First-principles data

Compound & Symmetry & System & Functional & Remark & Result \\
\hline
SiHCl$_3$ on amorphous SiO$_2$ with 4.1 OH/nm² & - & intact molecule, surface coverage 0.69 nm^-2 & r2SCAN+rVV10 & one small patch, and a learned potential made the glass; the surface is metastable, as it has a lower form & shortest O-H···Cl hydrogen bond length, from surface H to acceptor Cl 2.56 Å; largest change in d(Si–Cl) from the free to the adsorbed molecule 0.027 Å; largest change in d(Si–H) from the free to the adsorbed molecule -0.004 Å \\
O at an interstitial site in amorphous In-Ga-Zn oxide (In:Ga:Zn = 2:1:3 at. ratio) & - & charge 0, as a peroxide ion, with O bonded to Zn at 1.95 Å, Zn at 1.97 Å, Zn at 2.43 Å, and O bonded to Zn at 1.95 Å, In at 2.22 Å & r²SCAN & a learned potential made the glass & O–O bond distance 1.486 Å; highest harmonic LVM wavenumber of the defect in a rigid host 884 cm⁻¹; average Bader charge of those O atoms -0.70 e \\
polar orthorhombic (Pca21) ZrO2 & - & clamped to the polar phase's (001) plane at +1% biaxial strain, in its own lowest orientation & PBEsol & not checked against measurements & pseudocubic lattice parameter, shortest axis 5.021 Å; middle pseudocubic lattice parameter 5.101 Å; long-axis lattice parameter of the pseudocubic cell 5.309 Å \\
splitting of CH$_2$C(CH$_2$)N* into CH$_2$CN* + CH$_2$* on the mixed nickel/silicon-terminated NiSi(111) surface & - & - & r2SCAN+rVV10//rev-vdW-DF2 & the same calculation in rev-vdW-DF2 missed its lab check; the surface itself rearranges & reaction barrier measured from the adsorbed reactant 2.10 eV \\
polar orthorhombic (Pca21) ZrO2 with Nd on 6.25% of the cation sites and compensating vacancies on 1.56% of the O sites & - & stress-free, one quasi-random Zr30Nd2O63 cell & r2SCAN+rVV10 & - & mean Bader net atomic charge on neodymium 2.20 e; mean Bader net atomic charge on zirconium 2.68 e; mean Bader net atomic charge on oxygen -1.35 e \\
interstitial H in amorphous In-Zn oxide (In:Zn = 2:1) & - & 168-atom sample no. 1 & HISS & a learned potential made the glass; not checked against measurements & (+1/-1) transition level below the conduction band minimum (most stable site for each charge state, hydride only for charge -1) -1.01 eV; energy separation E$_C$ − E$_T$ for the +1/-1 transition between the lowest-energy sites of the two charge states -0.36 eV \\
gas-phase reaction Al(dmae)3 → Al(dmae)2 + dmae & - & dmae: 2-dimethylaminoethoxo & a collision-limit estimate on ωB97M-V//PBE0-D3(BJ) & not checked against measurements & log10 of the upper-bound first-order rate constant (s⁻¹) in the high-pressure limit at 200 °C -37.6; log10 of the upper-bound first-order rate constant (s⁻¹) in the high-pressure limit at 300 °C -27.3; log10 of the upper-bound first-order rate constant (s⁻¹) in the high-pressure limit at 400 °C -20.0 \\
a-InGaZnO (In:Ga:Zn = 4:2:3) & - & O atom (of a hydroxyl; neighbours In at 2.08 Å (which has 6 O), In at 2.18 Å (5 O), Zn at 2.27 Å (5 O); H at 1.010 Å; 1.01 Å from the defect) at interstitial H (charge +1; as a hydroxyl; nearest metals Zn at 2.5 Å, Zn at 2.5 Å, In at 2.5 Å, Ga at 2.8 Å and Ga at 2.8 Å), 1 eV line broadening, absolute energy scale set by the measured peak of ZnO & LAK with a full core hole on r2SCAN geometries & such values missed their lab check; a learned potential made the glass & O K-edge onset energy (σ = 0.25 Mb) 532.60 eV; centre of gravity of the oxygen K-edge X-ray absorption spectrum over 528–548 eV 539.72 eV; 1st peak energy in O K-XANES (of 3 peaks) 533.4 eV; position of the 2nd of 3 oxygen K-edge absorption peaks 536.7 eV; O K-edge XANES peak position (peak 3 of 3) 540.1 eV \\
Ti(CH$_3$)Cl$_3$(a) → Ti(CH$_3$)Cl$_2$(a) + Cl(a) step on the C49-TiSi$_2$(021) slab terminated by Si (bulk cell with a < c < b) & - & - & RPBE//rev-vdW-DF2 & this method puts whole depositions too far uphill; the surface itself rearranges & Δ$_r$E for separately adsorbed species -0.46 eV \\
gaseous Ga(OH)3 & - & name: trihydroxogallium & B2GP-PLYP-D3(BJ)//ωB97X-D3(BJ) & not checked against measurements & vertical ionisation energy (VIE) 11.71 eV; adiabatic ionization energy 10.98 eV; EA_adiab 0.52 eV; vertical detachment energy (VDE) of the anion 1.93 eV \\
Si$_{0.5}$Ge$_{0.5}$(100)-(2×1):H surface (one H per dimer atom) & - & reaction Si-H* + HfCl4 → Si-HfCl3* + HCl (ligand exchange on a hydrogen-ended surface), surface cell area 1.22 nm² & r2SCAN+rVV10 & not checked against measurements; one random arrangement of the alloy & binding energy before reaction (negative if bound) -0.47 eV; reaction energy with both reactants and products at infinite separation 1.41 eV; reaction energy ΔE, separated reactants → adsorbed products (before desorption) 0.98 eV; E$_{des}$ of the gaseous product 0.43 eV \\
the reaction CHCHO* → HCO* + CH* on Ir(211) & - & - & RPBE//rev-vdW-DF2 & not checked against measurements & Δ$_r$E for separately adsorbed species -0.48 eV \\
Si surface vacancy on Mn$_5$Si$_3$-structured Ti$_5$Si$_3$(0001) with mixed Si–Ti termination & - & unreconstructed surface, lowest-energy termination & PBEsol & not checked against measurements; uses lower magnetic states in which it wasn't relaxed & effective formation energy at 300 °C relative to the stoichiometric bulk crystal 0.50 eV \\
bare TiN(100) & - & reaction hexyne → C6H9* + H* (by C-H scission, with the H going to the surface's N; hexyne = 3-hexyne), 1.16 nm² cell, gas at 10 Pa & transition-state theory on rev-vdW-DF2//r2SCAN+rVV10 & this method missed its lab check on sticking probabilities; the product can fall back, so it assumes a further step that takes 1 s; with estimated vibrations & log10 of the net rate per site in s⁻¹ at 150 °C, ignoring competing reactions -11.0; log10 of the net rate per site in s⁻¹ at 250 °C, ignoring competing reactions -11.5; log10 of the net rate per site in s⁻¹ at 350 °C, ignoring competing reactions -11.8; log10 of the net rate per site in s⁻¹ at 450 °C, ignoring competing reactions -11.9 \\
tetragonal PbTiO$_3$ & P4mm & bismuth-on-lead substitution ($\mathrm{Bi_{Pb}}$) & HSE06 & this method missed its lab check on levels & ZPL position for hole capture by a center of charge 0 2.76 eV; reorganisation energy λ for hole capture by a centre of charge 0 0.79 eV; ⟨ħω⟩ (h⁺ capture, initial q = 0) 81 meV; HR factor S, lower limit (h⁺ capture, charge state 0) 9.7; classical barrier for nonradiative hole capture in charge state 0 1.23 eV; peak photon energy emitted if hole capture by the 0 charge state is radiative 1.97 eV \\
the reaction Rh(acac)3* → Rh(acac)2* + acac* on Rh(111) precovered with 3.8 NH per nm² & - & 1.57 nm² cell, acac: acetylacetonate & harmonic transition-state theory on RPBE//rev-vdW-DF2 & only an estimate, as no saddle converged; may be too fast, as any rise to the separated fragments isn't counted; the reactant is unbound in this method, so this means little & log10 of the forward rate constant in s⁻¹ at 200 °C 3.3; log10 of the forward rate constant in s⁻¹ at 300 °C 5.1; log10 of the forward rate constant in s⁻¹ at 400 °C 6.3 \\